ScAlNb2O8 (Cm, no. 8) / r2SCAN (remark: doubtful) / direction-averaged hole mass mh (harmonic mean) 4.758 mₑ
BaPbTi2O6 (Pmm2, no. 25) / r2SCAN (remark: doubtful) / direction-averaged hole mass mh (harmonic mean) 0.904 mₑ
TiSiC2 (P3m1, no. 156), +3% biaxial strain in the (0001) plane, other dimensions held / PBEsol / direction-averaged hole mass mh (harmonic mean) 4.728 mₑ / E_strained − E_unstrained 27.16 meV/atom / half-trace of the in-plane stress tensor (compression negative) 12.00 GPa
LuAlO3 (Imma), +1.5% shear strain between [100] and [010] / PBEsol / direction-averaged hole mass mh (harmonic mean) 1.096 mₑ / E_strained − E_unstrained 0.637 meV/atom / shear stress τ 1.349 GPa
Ca4Sc2Mn2O11 (P4/mmm, no. 123) / PBE (remark: not the ground state; doubtful) / direction-averaged hole mass mh (harmonic mean) 2.221 mₑ
La3YO6 (Pm, no. 6), -1.5% biaxial strain in the (001) plane, other dimensions held / BLYP (remark: doubtful) / direction-averaged hole mass mh (harmonic mean) 2.610 mₑ
BaSrZr2O6 (P4/mmm), +2% biaxial strain in the (001) plane / PBEsol (remark: doubtful) / direction-averaged hole mass mh (harmonic mean) 1.274 mₑ
defect chalcopyrite CdGa2Se4 (I-4), -1% biaxial strain in the (001) plane / rSCAN / direction-averaged hole mass mh (harmonic mean) 0.348 mₑ
InGaAl2O6 (R3, no. 146), -1.5% biaxial strain in the (0001) plane / PBEsol (remark: doubtful) / direction-averaged hole mass mh (harmonic mean) 1.742 mₑ
BeS (P42/mnm) / GLLB-SC / direction-averaged hole mass mh (harmonic mean) 0.692 mₑ
Pb7S5Te2 (C2/m, no. 12) / LDA (remark: doubtful: the gap is so narrow that the bands may be inverted) / direction-averaged hole mass mh (harmonic mean) 0.118 mₑ
zircon-type scandium(III) phosphate (I41/amd, no. 141), +1% biaxial strain in the (001) plane / PBEsol / direction-averaged hole mass mh (harmonic mean) 2.432 mₑ / E_strained − E_unstrained 1.342 meV/atom / half-trace of the in-plane stress tensor (compression negative) 2.459 GPa
NaBiZr2O6 (R3, no. 146), at 4 GPa / LDA / direction-averaged hole mass mh (harmonic mean) 2.607 mₑ
Y2ScGaN4 (R3m) / PBEsol / direction-averaged hole mass mh (harmonic mean) 0.580 mₑ
W3MoS8 (Imm2, no. 44), +2.25% shear strain between [100] and [010] / GFN1-xTB (tight binding) / direction-averaged hole mass mh (harmonic mean) 1.014 mₑ
Al2GaP2As (P3m1), +1.5% biaxial strain in the (10-10) plane / LDA / direction-averaged hole mass mh (harmonic mean) 0.184 mₑ
Cd4SiS6 (Cc), +1.8% shear strain between [010] and [100] / PBE / direction-averaged hole mass mh (harmonic mean) 1.045 mₑ
PbHgI4 (P3m1, no. 156) / PBE+D3(BJ) / direction-averaged hole mass mh (harmonic mean) 0.855 mₑ
15R-carborundum, -1.5% biaxial strain in the (0001) plane / GFN1-xTB (tight binding) / direction-averaged hole mass mh (harmonic mean) 1.014 mₑ / E_strained − E_unstrained 8.062 meV/atom / half-trace of the in-plane stress tensor (compression negative) -7.774 GPa; vs measured: unstrained SiC (4H, P63mc): hole mass = 1 m_e (300 K)
Rb2Ge2Cl3I3 (Pmmm, no. 47) / LAK (remark: doubtful: the gap is so narrow that the bands may be inverted) / direction-averaged hole mass mh (harmonic mean) 0.051 mₑ
Na4SrS2F2 (P4/mmm, no. 123) / r²SCAN+D3(BJ) (remark: doubtful) / direction-averaged hole mass mh (harmonic mean) 1.892 mₑ
HfSi5C6 (R3) / PBE (remark: doubtful) / direction-averaged hole mass mh (harmonic mean) 1.128 mₑ
Hf2GeSiO8 (Pmmm, no. 47) / PBE / direction-averaged hole mass mh (harmonic mean) 1.832 mₑ
Si2C3 (I-4m2), -1.2% uniaxial strain along [001] / PBEsol (remark: doubtful) / direction-averaged hole mass mh (harmonic mean) 0.657 mₑ